DFT (r2SCAN) run on Ti3Ge [Pm-3n] finished: density of states N(E) averaged over approximately EF ± 0.2 eV = 1.434 states/eV per atom
DFT (PBE) run on Ge7Si [Cmm2], +2% equibiaxial strain in (001), other strain components zero finished: E_strain = 8.798 meV/atom, average in-plane stress (tensile positive) = 2.872 GPa
DFT (PBE) run on anatase-type tin(IV) oxide, under 9 GPa pressure (remark: doubtful) finished: directional harmonic mean hole mass ⟨1/mh*⟩⁻¹ = 2.881 m_0
DFT (r2SCAN) run on Ba2RuTaO6 [P4/mmm] finished: density of states N(E) averaged over approximately EF ± 0.2 eV = 0.199 states/eV per atom, spin polarization near EF = -75.48 %, highest spin moment of any atom = 0.856 Bohr magnetons
DFT (r2SCAN) run on Ru4Ge3Si [R3] (remark: doubtful: it includes the strain energy of another functional's geometry) finished: formation energy per atom = -0.35 eV atom⁻¹
bond-order (force field) run on Cd4Se3Te [P3m1], -3% [0001] uniaxial strain finished: mean atomic volume = 28.7 Å³ per atom
RPBE run on TiO2 [Fd-3m], -2.25% biaxial strain in the (110) plane finished: electron effective mass m* = 0.98 m_0 [expt.: unstrained TiO2 (anatase, I41/amd): electron mass = 1 m_e (single crystal)]
DFT (LDA) run on NbWS2Te2 [P-6m2], +5.4% shear, axes [11-20] and [1-100] finished: density of states N(E) averaged over approximately EF ± 0.2 eV = 0.597 states/eV per atom
PET-OMAD-S (machine-learned potential) run on KBaInP2 [P-4m2] (remark: without LO-TO splitting) finished: ω_max(Γ) = 275 cm-1
DFT (PBE) run on ZrTiAs2 [P3m1], P3m1 ordering, 23% unlike pairs (remark: doubtful: it includes the strain energy of another functional's geometry) finished: formation energy per atom = -1.03 eV atom⁻¹
DFT (PBE) run on B6N5P [R32] finished: calculated Eg (direct) = 1.947 eV
rVV10 run on WMoO6 [Amm2] finished: a = 3.776 Å, b lattice parameter = 3.795 Å, crystal density = 6.071 g/cm3, average nearest-neighbor distance = 1.818 Å